First-principles data

When intermetallic Pt3Rh5 [I4/mmm] is calculated with GGA-PBE (remark: doubtful), the energy of mixing from Rh and Pt in the Fm-3m structure is -15.50 meV/atom.